Calculated properties

With PBEsol, we obtain for BaSrPb in P4/nmm a heat of formation of -0.56 eV per atom.
Calculations on NbPSe in P4/nmm with LDA yield a heat of formation of -0.71 eV per atom.